formula & space group & case & experiment & functional & remark & result \\
\hline
ordered GaSe$_{0.5}$S$_{0.5}$ & P3m1 & atomically thin sheet, 2L & - & HSE06@PBE & - & calculated bandgap 2.54 eV \\
(100)-oriented ordered In$_{0.25}$Ga$_{0.25}$Al$_{0.5}$N surface & I$\bar{4}$ & 11.3 Å thick film & - & PBEsol & doubtful: it includes the strain energy of another functional's geometry & E$_{surf}$ 2.63 J m⁻² \\
ScAl2P3 & P-6m2 & Se substituting for P (next to 6 Al), 1 in 12 & - & MS2 & doubtful: it includes the strain energy of another functional's geometry & energy of substitution -0.72 eV \\
(11$\bar{2}$0)-oriented sulfur surface & Pm$\bar{3}$m & 12.5 Å thick film & - & PBEsol & - & mean nearest-neighbor separation 2.457 Å; geometric slab thickness excluding atomic radii 10.46 Å; shortest interatomic distance 2.424 Å \\
SrHfCu$_2$Sb$_4$ & P4mm & $\mathrm{O_{i}}^{0}$ center, 32-atom host supercell, chemical potentials taken from the elemental phases & - & PBE & - & energy of formation -1.88 eV \\
ordered W$_{0.5}$Mo$_{0.5}$N & P$\bar{3}$m1 & - & - & PBEsol & - & E$_f$ -0.50 eV per atom \\
ordered In$_{0.6}$Ga$_{0.4}$P$_{0.8}$As$_{0.2}$ & R3m & - & - & PBEsol & doubtful: it includes the strain energy of another functional's geometry & E$_f$ -0.22 eV per atom \\
BiSc$_2$SbSe$_2$Te$_4$ & - & atomically thin sheet & - & LDA & doubtful: it includes the strain energy of another functional's geometry & E$_f$ -0.71 eV per atom \\
TaNb$_2$N$_3$ & Amm2 & $\mathrm{W_{Ta}}$ center, doped with 20% tungsten & - & PBEsol & - & DOS within ~0.4 eV of E$_F$ 0.091 states/eV per atom \\
(001)-oriented Ni$_3$Ga$_4$ surface & C2/m & 13.7 Å thick film & - & PBEsol & - & DOS within ~0.2 eV of E$_F$ 0.500 states/eV per atom \\
Hf4Zr6AlVN12 & C2 & - & - & AM05 & - & DOS within ~0.4 eV of E$_F$ 0.341 states/eV per atom; degree of spin polarisation around E$_F$ 10.32 %; maximum atom-resolved spin moment 1.059 Bohr magnetons \\
(110)-oriented bcc iron surface & - & 13.8 Å thick film & work function = 5 eV (single crystal, (110) face) & r2SCAN & - & work function 4.88 eV \\
(11$\bar{2}$0)-oriented CuPt-ordered Ga$_{0.5}$Al$_{0.5}$As surface & - & 10.2 Å thick film & - & r2SCAN & - & ionisation energy 5.42 eV \\
WGeSi & I4mm & - & - & AM05 & - & DOS within ~0.4 eV of E$_F$ 0.188 states/eV per atom \\
Ti3CN2 & P-3m1 & (10-10) surface, 10.5 Å film & - & SevenNet-0 (machine-learned potential) & - & E$_{surf}$ 2.74 J m⁻² \\
BaSrZr2O6 & I-42m & (100) surface, 11.8 Å film & - & rigid-ion Morse (force field) & - & E$_{surf}$ 1.95 J m⁻² \\